Calculated properties

CsLi2Cl3 [P-4m2]; LDA; volume 23.1 Å³/atom
Ni4Zn3Al [I4/mmm], at 2.5 GPa; r2SCAN; volume 11.4 Å³/atom